Computed values

We ran r2SCAN+U on MnTeO2 (R-3m) and found that its (ρλ)_max (worst transport axis) is 77.5 ×10⁻¹⁶ Ω m².

When YSc2Hf (C2/m) is calculated with r2SCAN meta-GGA, the (ρλ)_max (worst transport axis) is 42.4 ×10⁻¹⁶ Ω m².

We ran r2SCAN meta-GGA on IrIn5 (I4/mcm) and found that its (ρλ)_max (worst transport axis) is 26.6 ×10⁻¹⁶ Ω m².

We ran r2SCAN meta-GGA on NbFeB (P-62m) and found that its (ρλ)_max (worst transport axis) is 36.5 ×10⁻¹⁶ Ω m² and its transport spin polarisation is -13 %.

We ran r2SCAN meta-GGA on Sc2ZnGa8 (P4/mmm) and found that its (ρλ)_max (worst transport axis) is 12.8 ×10⁻¹⁶ Ω m².

We ran r2SCAN meta-GGA on La3Y2In3 (Immm) and found that its (ρλ)_max (worst transport axis) is 45.3 ×10⁻¹⁶ Ω m².

When Y4AsTe2Se (P2/m) is calculated with r2SCAN+rVV10, the (ρλ)_max (worst transport axis) is 39.6 ×10⁻¹⁶ Ω m².

When La2Zn3 (Cmcm) is calculated with r2SCAN meta-GGA, the (ρλ)_max (worst transport axis) is 32.4 ×10⁻¹⁶ Ω m² and the transport spin polarisation is 10 %.

When SnBi2 (C2/m) is calculated with r2SCAN+rVV10, the (ρλ)_max (worst transport axis) is 11.1 ×10⁻¹⁶ Ω m².

We ran r2SCAN meta-GGA on Tm2AlSi2 (Immm) and found that its (ρλ)_max (worst transport axis) is 25.5 ×10⁻¹⁶ Ω m².

When Tm3Ni7B2 (P6_3/mmc) is calculated with r2SCAN meta-GGA, the (ρλ)_max (worst transport axis) is 23.7 ×10⁻¹⁶ Ω m².

We ran r2SCAN meta-GGA on Sr2Au4Ge3Sb (P-4m2) and found that its (ρλ)_max (worst transport axis) is 24.7 ×10⁻¹⁶ Ω m².

When AcIrSbO (P4/nmm) is calculated with r2SCAN meta-GGA, the (ρλ)_max (worst transport axis) is 293 ×10⁻¹⁶ Ω m².

When Pd8Pt2Sn (C2/m) is calculated with r2SCAN meta-GGA, the (ρλ)_max (worst transport axis) is 13.1 ×10⁻¹⁶ Ω m².

When Ba2Pd6BP (R-3m) is calculated with r2SCAN meta-GGA, the (ρλ)_max (worst transport axis) is 41.5 ×10⁻¹⁶ Ω m².

When Ni4Ir2Pt3 (C2/m) is calculated with r2SCAN meta-GGA, the (ρλ)_max (worst transport axis) is 10.1 ×10⁻¹⁶ Ω m² and the transport spin polarisation is 24 %.

When Y2Pd3Ge4 (Cmce) is calculated with r2SCAN meta-GGA, the (ρλ)_max (worst transport axis) is 24.2 ×10⁻¹⁶ Ω m².

When Cu3Se2Cl (Cc) is calculated with r2SCAN meta-GGA, the (ρλ)_max (worst transport axis) is 24.6 ×10⁻¹⁶ Ω m².

We ran r2SCAN+rVV10 on Sn5Se6 (C2/m) and found that its (ρλ)_max (worst transport axis) is 42.3 ×10⁻¹⁶ Ω m².

When Ba4CaAl5Sn (P-6m2) is calculated with r2SCAN meta-GGA, the (ρλ)_max (worst transport axis) is 88.0 ×10⁻¹⁶ Ω m².

When Ni9Ge4B2 (I-42m) is calculated with r2SCAN meta-GGA, the (ρλ)_max (worst transport axis) is 31.1 ×10⁻¹⁶ Ω m².

When Ba3Tl4Sb4 (Immm) is calculated with r2SCAN+rVV10, the (ρλ)_max (worst transport axis) is 74.8 ×10⁻¹⁶ Ω m².

We ran r2SCAN+rVV10 on Hf2GaTe (Cmcm) and found that its (ρλ)_max (worst transport axis) is 46.9 ×10⁻¹⁶ Ω m².

We ran r2SCAN meta-GGA on Ca2MgZn3 (P6_3/mmc) and found that its (ρλ)_max (worst transport axis) is 14.9 ×10⁻¹⁶ Ω m².

When CaZn4Ge2 (P2/m) is calculated with r2SCAN meta-GGA, the (ρλ)_max (worst transport axis) is 18.1 ×10⁻¹⁶ Ω m².

When Y2Pd3PtGe4 (P-4m2) is calculated with r2SCAN meta-GGA, the (ρλ)_max (worst transport axis) is 18.7 ×10⁻¹⁶ Ω m².

When Mg5Au4Sn (P4/mmm) is calculated with r2SCAN meta-GGA, the (ρλ)_max (worst transport axis) is 12.8 ×10⁻¹⁶ Ω m².

We ran r2SCAN meta-GGA on Y5AgS4 (C2/m) and found that its (ρλ)_max (worst transport axis) is 29.2 ×10⁻¹⁶ Ω m².

We ran r2SCAN meta-GGA on Sc6FeTe2 (P-62m) and found that its (ρλ)_max (worst transport axis) is 42.5 ×10⁻¹⁶ Ω m² and its transport spin polarisation is 17 %.

We ran r2SCAN meta-GGA on LaAu2AlSn (P4/nmm) and found that its (ρλ)_max (worst transport axis) is 21.9 ×10⁻¹⁶ Ω m².

We ran r2SCAN meta-GGA on La10MgGa9O30 (P-1) and found that its (ρλ)_max (worst transport axis) is 88.1 ×10⁻¹⁶ Ω m².

We ran r2SCAN meta-GGA on ScAuZn (P-62m) and found that its (ρλ)_max (worst transport axis) is 27.1 ×10⁻¹⁶ Ω m².